DFT results

When stannite Cu₂CdGeSe₄ ((001) biaxial strain, ε = +1%) is calculated with r²SCAN, the energy relative to the unstrained cell is 0.927 meV/atom and the mean in-plane stress, positive in tension is 0.681 GPa.